Computed values

AlSi [Cmmm] by DFT (r2SCAN) => cell volume per atom 17.7 Å³ per atom
Pd2VSe4 [Pbam] by DFT (r2SCAN) => cell volume per atom 20.4 Å³ per atom
CuMoTe2S6 [P21/m] by r2SCAN+rVV10 => cell volume per atom 20.7 Å³ per atom
Mn3N [Amm2] by DFT (r2SCAN) => cell volume per atom 12.0 Å³ per atom
ThMn12-type YFe12 by DFT (r2SCAN) => cell volume per atom 13.2 Å³ per atom
LiBa4GaSb4 [P21] by r2SCAN+rVV10 => cell volume per atom 37.1 Å³ per atom
HfZnP [P21/m] by r2SCAN+rVV10 => cell volume per atom 16.9 Å³ per atom
BaNi2Al [C2/m] by DFT (r2SCAN) => cell volume per atom 25.2 Å³ per atom
Cu3SiO5 [Pmn21] by DFT (r2SCAN) => cell volume per atom 10.8 Å³ per atom
AlVO2(BO3) [P21/c] by r2SCAN+U => cell volume per atom 10.8 Å³ per atom
Bi2Mn2O3S2 [I4/mmm] by r2SCAN+rVV10 => cell volume per atom 15.9 Å³ per atom
Au4MoTe4 [P1] by r2SCAN+rVV10 => cell volume per atom 24.0 Å³ per atom
Ba2CeZrO6 [R-3] by DFT (r2SCAN) => cell volume per atom 16.0 Å³ per atom
ScVAsSe2 [R3m] by r2SCAN+rVV10 => cell volume per atom 21.1 Å³ per atom
NiScAlS4 [Imma] by r2SCAN+rVV10 => cell volume per atom 18.7 Å³ per atom
InZrSbO6 [P2] by r2SCAN+rVV10 => cell volume per atom 12.3 Å³ per atom
SnSi6 [Cmmm] by DFT (r2SCAN) => cell volume per atom 21.2 Å³ per atom
Hf2Ag3B3 [Cmcm] by DFT (r2SCAN) => cell volume per atom 13.3 Å³ per atom
AgNb2Br2F12 [P-1] by rev-vdW-DF2 => cell volume per atom 17.3 Å³ per atom
NiCu2GeP4 [P21/c] by r2SCAN+rVV10 => cell volume per atom 14.7 Å³ per atom
Ir4O [Pm-3m] by DFT (r2SCAN) => cell volume per atom 13.6 Å³ per atom
Bi2GeSe5 [Cmc21] by r2SCAN+rVV10 => cell volume per atom 30.6 Å³ per atom
Y2NiFeO6 [P21/c] by r2SCAN+U => cell volume per atom 11.0 Å³ per atom
TaV2In [P4/mmm] by DFT (r2SCAN) => cell volume per atom 17.2 Å³ per atom